{"compound": "orthorhombic Ca1 H3 Li4 N3", "space_group": "Imm2, No. 44", "method": "DFT (r2SCAN)", "magnetic moment per atom [μB per atom]": 0.00}
{"compound": "tetragonal B1 Cl4 Li1", "space_group": "I-4, No. 82", "method": "DFT (r2SCAN)", "magnetic moment per atom [μB per atom]": 0.00}
{"compound": "orthorhombic Ge1 Mg3 Pt3 Sn2", "space_group": "Imm2, No. 44", "method": "r2SCAN, for the best-conducting or the mean polarisation", "remark": "above a zero of ε1 at 2.88 eV that is too damped to count", "lowest plasmon energy ħω_p (highest-conductivity or averaged polarization) [eV]": 15.77}
{"compound": "triclinic H3 Li1 N2 O3", "space_group": "P1, No. 1", "method": "vdW-DF3-opt2", "formation energy [eV atom⁻¹]": -0.76}